{"formula": "Cd2PI(11-20)", "sg": "P3m1", "case": "6.5 Å thick film", "xc": "PBE", "electron affinity [eV]": 3.75}
{"formula": "MgZnO2", "sg": "R3m", "case": "(11-20) surface, 8.1 Å film", "xc": "r2SCAN+rVV10", "electron affinity [eV]": 3.35}